alpha-Al2O3, Cr substituting for Al, charge +2, spin 1/2, about C1 symmetry, nucleus: Al with 6 O at 1.82 to 2.05 Å, 2.84 Å from the atom with the most spin by HSE06 (remark: the isotropic part lacks core polarization) → smallest-magnitude principal value of the ²⁷Al hyperfine tensor 13.4 MHz, intermediate-magnitude principal value of the ²⁷Al hyperfine tensor 13.5 MHz, principal ²⁷Al hyperfine coupling of largest magnitude 18.4 MHz
wurtzite AlN (space group P6_3mc), H–Ti defect pair (H_i–Ti_Al), charge +1, spin 1/2, about Cs symmetry, nucleus: Al with 4 N at 1.88 to 1.90 Å, 3.21 Å from the atom with the most spin by HSE06 (remark: this charge is never the stable one; the isotropic part lacks core polarization) → smallest-magnitude principal value of the ²⁷Al hyperfine tensor 14.4 MHz, intermediate-magnitude principal value of the ²⁷Al hyperfine tensor 15.1 MHz, principal ²⁷Al hyperfine coupling of largest magnitude 18.6 MHz